Simulation summary

CuZnAl2Si3BN8 in P-4 by HSE06 hybrid DFT -> magnetic moment 0.00 Bohr magnetons per atom
Bi2Zn13SnO8F24 in P2/m by r²SCAN+rVV10 -> magnetic moment 0.00 Bohr magnetons per atom
Ca2Rh2In in C2/c by r2SCAN meta-GGA -> magnetic moment 0.00 Bohr magnetons per atom
CsSc12Ga6Te12 (cesium scandium gallium telluride) in P-62m by r²SCAN+rVV10 -> magnetic moment 0.00 Bohr magnetons per atom
Ge2S3F in R3 by r²SCAN+rVV10 -> magnetic moment 0.00 Bohr magnetons per atom
Zr3N2Se2 in R-3m by r2SCAN meta-GGA -> magnetic moment 0.00 Bohr magnetons per atom
ZrRhSi in Pnma by r2SCAN meta-GGA -> magnetic moment 0.00 Bohr magnetons per atom
Y3IrO (yttrium iridium oxide) in Cmcm by r2SCAN meta-GGA -> magnetic moment 0.00 Bohr magnetons per atom
KCu2Au3 intermetallic in P6/mmm by r²SCAN+rVV10 -> magnetic moment 0.00 Bohr magnetons per atom
Ba2Ag4Se5 in C2/m by r²SCAN+rVV10 -> magnetic moment 0.00 Bohr magnetons per atom
MnAuTe4 (manganese gold telluride) in P2/m by DFT (PBEsol) -> magnetic moment 0.37 Bohr magnetons per atom
MgGa2SnP4 (magnesium gallium tin phosphide) in I-4 by r2SCAN meta-GGA -> magnetic moment 0.00 Bohr magnetons per atom
Cu17Au5Tl2 intermetallic in I4/mmm by r2SCAN meta-GGA -> magnetic moment 0.00 Bohr magnetons per atom
PbLu15W7TcO48 in P1 by r²SCANh (remark: the magnetic order is undecided) -> magnetic moment 0.03 Bohr magnetons per atom
Ti8N7 (titanium nitride) in C2/m by r2SCAN meta-GGA -> magnetic moment 0.00 Bohr magnetons per atom
Nd2YMgO5Cl in P2_1/c by r²SCAN+rVV10 (remark: 4f moments left out) -> magnetic moment 0.00 Bohr magnetons per atom
Cs4NiPtAs4 (cesium nickel platinum arsenide) in Amm2 by r2SCAN meta-GGA -> magnetic moment 0.00 Bohr magnetons per atom
Cu4NiPt4IrTe11I4 in C2/m by r²SCAN+rVV10 -> magnetic moment 0.00 Bohr magnetons per atom
Hf2BO in R-3m by r2SCAN meta-GGA -> magnetic moment 0.00 Bohr magnetons per atom
NiGa32As32 in R3m by r2SCAN meta-GGA -> magnetic moment 0.00 Bohr magnetons per atom
ScHfAsS2 in R-3m by r²SCAN+D4 -> magnetic moment 0.00 Bohr magnetons per atom
Zn2Al2S5 in I-4m2 by r2SCAN meta-GGA -> magnetic moment 0.00 Bohr magnetons per atom
Y8MgCd3Se16 (yttrium magnesium cadmium selenide) in P-4m2 by r²SCAN+rVV10 -> magnetic moment 0.00 Bohr magnetons per atom
BeSiB2 in I4_1/amd by r2SCAN meta-GGA -> magnetic moment 0.00 Bohr magnetons per atom
Sr3PdO4 (strontium palladium oxide) in Pmmm by r2SCAN meta-GGA -> magnetic moment 0.00 Bohr magnetons per atom
Ni2Fe3Te4 (nickel iron telluride) in C2/m by r2SCAN meta-GGA (remark: the magnetic order is undecided) -> magnetic moment 0.00 Bohr magnetons per atom
BiInF8 (bismuth indium fluoride) in C2/m by HSE06+D3 -> magnetic moment 0.00 Bohr magnetons per atom
NaHf2N3 (sodium hafnium nitride) in P-3m1 by r2SCAN meta-GGA -> magnetic moment 0.00 Bohr magnetons per atom
Nb2Se3S3 in P-1 by r2SCAN meta-GGA -> magnetic moment 0.00 Bohr magnetons per atom
RhPtAl4 intermetallic in P4/mmm by r2SCAN meta-GGA -> magnetic moment 0.00 Bohr magnetons per atom
Na2CdSiSe4 in Pmn21 by r2SCAN meta-GGA -> magnetic moment 0.00 Bohr magnetons per atom
LiLaNdSbO6 in P-1 by r2SCAN meta-GGA (remark: 4f moments left out) -> magnetic moment 0.00 Bohr magnetons per atom